Computed values

1. CH<sub>3</sub> on a Si(100)-(2×1) slab whose dimer atoms each carry one H, coverage 0.85 per nm², intact: r²SCAN+rVV10 (remark: at best metastable, as a reacted form is lower in r2SCAN+rVV10; a bond of the surface opens) vacuum level shift on adsorption -0.16 eV, magnitude of the adsorbate's Hirshfeld spin moment 0.06 μB